- beta-trisilicon tetranitride, C dopant on a Si site neighboring a Ge dopant on a Si site, charge state 0: r²SCAN (remark: such values missed their lab check) defect-induced change in the 1s binding energy of one nitrogen atom 3.1 Å from the center of the defect (initial-state model, relative to the perfect crystal) 0.15 eV, initial-state Si 2p core-level binding-energy shift relative to the perfect crystal, averaged over 2 atoms 3.2 Å from the defect center 0.11 eV, initial-state Si 2p core-level binding-energy shift relative to the perfect crystal, averaged over 2 atoms 3.3 Å from the defect center -0.12 eV, defect-induced change in the 1s binding energy of one nitrogen atom 3.6 Å from the center of the defect (initial-state model, relative to the perfect crystal) -0.18 eV, initial-state Si 2p core-level binding-energy shift relative to the perfect crystal, averaged over 2 atoms 4.2 Å from the defect center 0.08 eV
- hexagonal gallium mononitride, F dopant on a N site neighboring an O dopant on a N site, charge state +1: r²SCAN (remark: such values missed their lab check) defect-induced change in the 1s binding energy of one nitrogen atom 3.4 Å from the center of the defect (initial-state model, relative to the perfect crystal) 0.58 eV, defect-induced change in the 1s binding energy of one nitrogen atom 3.5 Å from the center of the defect (initial-state model, relative to the perfect crystal) 0.58 eV, initial-state N 1s core-level binding-energy shift relative to the perfect crystal, averaged over 2 atoms 4.0 Å from the defect center 0.33 eV, initial-state N 1s core-level binding-energy shift relative to the perfect crystal, averaged over 2 atoms 4.4 Å from the defect center 0.34 eV, defect-induced change in the 1s binding energy of one nitrogen atom 4.9 Å from the center of the defect (initial-state model, relative to the perfect crystal) 0.36 eV
- w-aluminium nitride, Ga dopant on an Al site neighboring H in an interstitial position, charge state +1: r²SCAN (remark: such values missed their lab check) defect-induced change in the 1s binding energy of one nitrogen atom 4.8 Å from the center of the defect (initial-state model, relative to the perfect crystal) 1.38 eV
- Si2N2O (disilicon dinitride oxide) [Cmc21], F dopant on an O site neighboring a P dopant on a Si site, charge state -2: r²SCAN (remark: such values missed their lab check) N 1s binding energy shift from the defect-free crystal in the initial-state approximation, for one atom 1.7 Å from the defect centre (lower value of 2 site types at this distance) -1.90 eV, initial-state ΔE_B(N 1s) w.r.t. perfect crystal (one atom at r = 1.7 Å from defect center, higher-valued of 2 site types at this r) -1.56 eV, defect-induced change in the 1s binding energy of one nitrogen atom 2.2 Å from the center of the defect (initial-state model, relative to the perfect crystal) -3.74 eV, defect-induced change in the 1s binding energy of one nitrogen atom 3.4 Å from the center of the defect (initial-state model, relative to the perfect crystal) -1.57 eV, N 1s binding energy shift from the defect-free crystal in the initial-state approximation, for one atom 3.9 Å from the defect centre (lower value of 2 site types at this distance) -1.62 eV, initial-state ΔE_B(N 1s) w.r.t. perfect crystal (one atom at r = 3.9 Å from defect center, higher-valued of 2 site types at this r) -0.80 eV